r²SCAN+rVV10 run on Cs4AgAuSb2 (C2/m), 197Au Mössbauer spectrum finished: Au quadrupole splitting = -5.27 mm/s, main component Vzz of the EFG tensor at Au = -49.6 ×10²¹ V/m², Au quadrupolar asymmetry parameter ηQ = 0.08
r²SCAN run on AuNiY3 (C2/m) finished: main component Vzz of the EFG tensor at Au = -9.89 ×10²¹ V/m², Au quadrupolar asymmetry parameter ηQ = 0.53
r²SCAN with HSE06 band edges run on AsNaO9W2 (P212121), point defect Nb_W, 4a site, fractional coordinates 0.11, 0.11, 0.65, growth limit where the defect forms most readily finished: defect formation enthalpy with the Fermi energy at midgap = 1.19 eV
r²SCAN run on CrLi2Se4Ti (P2/m) finished: main component Vzz of the EFG tensor at Cr = 0.71 ×10²¹ V/m², Cr quadrupolar asymmetry parameter ηQ = 0.27, magnitude of CQ(Cr) = 2.56 MHz, highest Cr NQR frequency = 1.30 MHz, main component Vzz of the EFG tensor at Ti = 4.06 ×10²¹ V/m², Ti quadrupolar asymmetry parameter ηQ = 0.11
r²SCAN run on Al10LuOs2 (Cmcm), 189Os Mössbauer effect finished: osmium isomer shift δIS (rel. to Ir-189 source) = 0.10 mm/s, quadrupole coupling eQV_zz at the Os site = -3.54 mm/s, main component Vzz of the EFG tensor at Os = -4.97 ×10²¹ V/m², Os quadrupolar asymmetry parameter ηQ = 0.70
r²SCAN with HSE06 band edges run on MgO2Zn (Pmc21), point defect Zn_i, at the defect's most favorable μ limit (remark: further charges may be stable) finished: defect formation enthalpy with the Fermi energy at midgap = 1.24 eV
r²SCAN+SOC run on Ba3Ge2N2 (P21/m) (remark: The undoped crystal's own electrons and holes change the coefficient by 10 μV/K or more up to 10²¹ per cm³ at 300 K, up to 10²¹ at 600 K and up to 10²¹ at 900 K, and the second set's often at heavier doping and lower temperature too. Those values, of which some even have their sign reversed, hang on the overlap, and on giving electrons and holes the same relaxation time. r2SCAN can close a real gap. HSE06 gives these bands no gap) finished: S (undoped, third-best conducting axis, 300 K) = -3 μV K⁻¹, S (undoped, third-best conducting axis, 600 K) = -6 μV K⁻¹, S (undoped, third-best conducting axis, 900 K) = -11 μV K⁻¹
r²SCAN run on AuBaCa (Pbca) finished: main component Vzz of the EFG tensor at Au = 7.78 ×10²¹ V/m², Au quadrupolar asymmetry parameter ηQ = 0.84, magnitude of CQ(Au) = 103 MHz, highest Au NQR frequency = 57.1 MHz
HSE06+SOC run on B2LaO6Sc (R-3), electron transport finished: Seebeck coefficient α for a doping density of 1e+18/cm³ at room temperature = -655 μV K⁻¹, Seebeck coefficient α for a doping density of 1e+19/cm³ at room temperature = -457 μV K⁻¹, Seebeck coefficient α for a doping density of 1e+20/cm³ at room temperature = -263 μV K⁻¹, Seebeck coefficient α for a doping density of 1e+21/cm³ at room temperature = -99 μV K⁻¹
r²SCAN run on CuPtRhTi (Pmmm) finished: main component Vzz of the EFG tensor at Pt = 18.1 ×10²¹ V/m², Pt quadrupolar asymmetry parameter ηQ = 0.48
r²SCAN with HSE06 band edges run on NbO3Rb (P4mm), point defect F_O, Wyckoff position 2c at (0.5, 0, 0.6) (remark: further charges may be stable) finished: (0/+) CTL above the VBM = 3.05 eV, (0/+) CTL below the CBM = 0.01 eV
r²SCAN+rVV10 run on Au2CaGeS4 (I222) finished: main component Vzz of the EFG tensor at Au = -47.8 ×10²¹ V/m², Au quadrupolar asymmetry parameter ηQ = 0.01